DFT results

WC-type NbN by BLYP => density of electronic states g(E) within roughly 0.2 eV on either side of the Fermi level 0.119 states/eV per atom, energy difference ΔE vs. the rock salt (B1) structure -209.0 meV atom⁻¹
K2NiF4-type SnSr2O4 in I4/mmm, (100) in-plane biaxial strain of +2%, no out-of-plane cell relaxation by DFT-PBEsol => directional harmonic mean hole mass ⟨1/m_h*⟩⁻¹ 1.368 m0, energy difference ΔE with respect to the unstrained lattice 10.40 meV atom⁻¹, mean in-plane stress (negative in compression) 5.575 GPa